Computed values

cubic PTO [Pm-3m, cubic], starting from the Pm-3m structure by GGA-PBEsol (remark: doubtful: it includes the strain energy of another functional's geometry) => energy relative to the P4mm structure 12.45 meV/atom
rhombohedral BaTiO3 [R3m] by GGA-PBE => energy relative to the P4mm structure -2.50 meV/atom